Crystal & Space group & System & Method & Hole eff. mass (directional harmonic avg.) [m_0] & E(ε) − E(0) [meV/atom] & Mean in-plane stress σ∥ (positive = tensile) [GPa] \\
\hline
CaAl2Te4 & I422 & (110) biaxial strain, ε = +2% & r²SCAN & 0.537 & 5.481 & 1.344 \\